Computed values

Crystal & Space group & System & Method & Remark & Result \\
\hline
RuRhAl$_{2}$ & #123 & (110) face, 10.5 Å thick film & DFT (r2SCAN) & - & density of states N(E) averaged over approximately E$_{F}$ ± 0.2 eV 0.514 states/eV per atom \\
MoGe2 & Pnma & (100) surface, 9.5 Å film & DFT (PBEsol) & - & density of states N(E) averaged over approximately E$_{F}$ ± 0.2 eV 0.592 states/eV per atom \\
ZrTiGe2 & Amm2 & - & DFT (PBE) & - & density of states N(E) averaged over approximately E$_{F}$ ± 0.2 eV 0.454 states/eV per atom; mean Fermi velocity ⟨v$_{F}$⟩ 3.669 10⁵ m/s \\
PdAuSn$_{2}$ & #164 & (10$\bar{1}$0) face, 14.7 Å thick film & DFT (PBE) & - & density of states N(E) averaged over approximately E$_{F}$ ± 0.2 eV 0.432 states/eV per atom \\
ordered NiGe$_{0.5}$Si$_{0.5}$ & #25 & (110) face, 6.9 Å thick film & PW91 & - & density of states N(E) averaged over approximately E$_{F}$ ± 0.2 eV 0.370 states/eV per atom \\
1T'-molybdenum ditelluride & - & sheet, layer number N = 1 & DFT (LDA) & - & density of states N(E) averaged over approximately E$_{F}$ ± 0.2 eV 0.267 states/eV per atom \\
Be2YTaSi2 & P-3m1 & (11-20) surface, 7.4 Å film & DFT (PBEsol) & - & density of states N(E) averaged over approximately E$_{F}$ ± 0.2 eV 0.504 states/eV per atom \\
ZrTiN2 & Pmmn & - & DFT (PBE) & - & density of states N(E) averaged over approximately E$_{F}$ ± 0.2 eV 0.372 states/eV per atom \\
HfNi$_{3}$ & #166 & (0001) face, 12.7 Å thick film & DFT (r2SCAN) & - & density of states N(E) averaged over approximately E$_{F}$ ± 0.2 eV 0.409 states/eV per atom \\
PtTe & #166 & - & DFT (PBE) & - & density of states N(E) averaged over approximately E$_{F}$ ± 0.2 eV 0.464 states/eV per atom; mean Fermi velocity ⟨v$_{F}$⟩ 8.149 10⁵ m/s \\
Janus PtSSe & - & sheet, 4 layers thick & DFT (r2SCAN) & doubtful & density of states N(E) averaged over approximately E$_{F}$ ± 0.2 eV 0.116 states/eV per atom \\
alpha-dicobalt silicide & - & (010) face, 3.7 Å thick film & DFT (PBE) & - & density of states N(E) averaged over approximately E$_{F}$ ± 0.2 eV 1.105 states/eV per atom; spin polarisation near the Fermi level -42.93 %; largest local magnetic moment (spin contribution) 1.307 Bohr magnetons \\
D022 TaAl3 & I4/mmm & (100) surface, 9.7 Å film & DFT (PBE) & - & density of states N(E) averaged over approximately E$_{F}$ ± 0.2 eV 0.445 states/eV per atom \\
InSbTe$_{3}$ & #12 & sheet, 2 layers thick & r2SCAN+rVV10 & doubtful & density of states N(E) averaged over approximately E$_{F}$ ± 0.2 eV 0.086 states/eV per atom \\
osbornite (titanium nitride) & - & - & AM05 & - & density of states N(E) averaged over approximately E$_{F}$ ± 0.2 eV 0.395 states/eV per atom; mean Fermi velocity ⟨v$_{F}$⟩ 7.470 10⁵ m/s \\
Mg3Sn & Pm-3m & (111) surface, 12.8 Å film & DFT (LDA) & doubtful & density of states N(E) averaged over approximately E$_{F}$ ± 0.2 eV 0.358 states/eV per atom \\
rock-salt ZrN & Fm-3m & (001) surface, 11.4 Å film & rVV10 & - & density of states N(E) averaged over approximately E$_{F}$ ± 0.2 eV 0.360 states/eV per atom \\
La$_{2}$Bi & #139 & (100) face, 4.6 Å thick film & DFT (PBEsol) & - & density of states N(E) averaged over approximately E$_{F}$ ± 0.2 eV 1.984 states/eV per atom \\
manganese phosphide (MnP) & - & (100) film, roughly 8 Å in thickness, outermost P sites occupied by As & DFT (LDA) & - & density of states N(E) averaged over approximately E$_{F}$ ± 0.2 eV 0.860 states/eV per atom; spin polarisation near the Fermi level -6.52 %; largest local magnetic moment (spin contribution) 2.740 Bohr magnetons \\
δ-titanium hydride & - & (110) face, 7.8 Å thick film & DFT (PBEsol) & - & density of states N(E) averaged over approximately E$_{F}$ ± 0.2 eV 0.497 states/eV per atom \\
AgAl & #166 & (11$\bar{2}$0) face, 10.2 Å thick film & PBE+D3(BJ) & - & density of states N(E) averaged over approximately E$_{F}$ ± 0.2 eV 0.379 states/eV per atom \\
ordered Hf$_{0.5}$Ti$_{0.5}$B & #31 & (100) face, 4.7 Å thick film & DFT (PBEsol) & - & density of states N(E) averaged over approximately E$_{F}$ ± 0.2 eV 0.842 states/eV per atom \\
MgIn5 & P-62m & (10-10) surface, 15.1 Å film & DFT (r2SCAN) & doubtful: the k-mesh, or the interpolation on it, may be too coarse & density of states N(E) averaged over approximately E$_{F}$ ± 0.2 eV 0.413 states/eV per atom \\
ordered RhGe$_{0.5}$Si$_{0.5}$ & #31 & (100) face, 9.6 Å thick film & DFT (PBE) & - & density of states N(E) averaged over approximately E$_{F}$ ± 0.2 eV 0.492 states/eV per atom \\
IrCuAl$_{2}$ & #186 & - & DFT (PBE) & - & density of states N(E) averaged over approximately E$_{F}$ ± 0.2 eV 0.405 states/eV per atom \\
EuRh$_{2}$As$_{2}$ & #139 & (100) face, 4.0 Å thick film & DFT (PBEsol) & - & density of states N(E) averaged over approximately E$_{F}$ ± 0.2 eV 1.498 states/eV per atom; spin polarisation near the Fermi level 42.92 %; largest local magnetic moment (spin contribution) 6.511 Bohr magnetons \\
1T-CrTe2 & P-3m1 & sheet, 4 layers & r2SCAN+rVV10 & - & density of states N(E) averaged over approximately E$_{F}$ ± 0.2 eV 0.434 states/eV per atom; spin polarisation near the Fermi level 34.35 %; largest local magnetic moment (spin contribution) 3.076 Bohr magnetons \\
BaMn2P2 & I4/mmm & (101) surface, 3.6 Å film & vdW-DF-C09 & - & density of states N(E) averaged over approximately E$_{F}$ ± 0.2 eV 0.898 states/eV per atom; spin polarisation near the Fermi level -58.31 %; largest local magnetic moment (spin contribution) 2.820 Bohr magnetons \\
Pd & Fm-3m & (001) surface, 3.9 Å film & DFT (PBEsol) & - & density of states N(E) averaged over approximately E$_{F}$ ± 0.2 eV 2.078 states/eV per atom \\
silver (Ag) & #166 & (0001) face, 21.3 Å thick film & SCC-DFTB (tight binding) & - & density of states N(E) averaged over approximately E$_{F}$ ± 0.2 eV 0.342 states/eV per atom \\
TaNbN2 & P-3m1 & (10-10) surface, 7.5 Å film & WC & - & density of states N(E) averaged over approximately E$_{F}$ ± 0.2 eV 0.461 states/eV per atom \\
LuOs2Si2 & I4/mmm & (100) surface, 8.2 Å film & DFT (PBE) & - & density of states N(E) averaged over approximately E$_{F}$ ± 0.2 eV 0.848 states/eV per atom \\